Formula & Space group & Functional & Empirical Vickers hardness estimate [GPa] & Aggregate compressional wave velocity V$_P$ [km s⁻¹] & Transverse wave speed c$_T$ in a polycrystalline solid [km s⁻¹] & Elastic Debye temperature θ$_D$ [K] \\
\hline
SiSn & F-43m & MACE-MPA-0 (machine-learned potential) & 3.950 & 4.840 & 2.420 & 268.5 \\
zinc-blende SiGe & F-43m & DFT (PBEsol) & 8.686 & 6.337 & 3.822 & 454.3 \\